DFT results

DFT-PBE predicts that PtZrGe2(100) surface in Pmn2_1, #31 (4.1 Å film) has a mean distance to the nearest neighbour of 2.645 Å, a distance between the film's outermost nuclei of 3.010 Å and a shortest distance between two atoms of 2.612 Å.

DFT-PBE predicts that Bi substituting for Sr in Sr2TiTaO6 in P4/mmm (12.5% Bi) has a density of states within about 0.4 eV of the Fermi level of 0.268 states/eV per atom.

HSE03 predicts that the (010) surface of Y2ScInN4 in C2/m (5.0 Å film) (remark: doubtful: the step to a band edge, which was taken from another method's bands, may not hold here) has an electron affinity of 2.9 eV.

PBE+rVV10L predicts that the (100) surface of La3Pb7 in Cmmm (9.5 Å film) (remark: doubtful) has a density of states within about 0.2 eV of the Fermi level of 0.610 states/eV per atom.